DFT results

monoclinic PtNiCu₂ (No. 12), under 1.5 GPa
functional: GGA-PBE
Fermi-level density of states: 0.584 states/eV per atom
Fermi-surface average of vF: 4.628 10⁵ m/s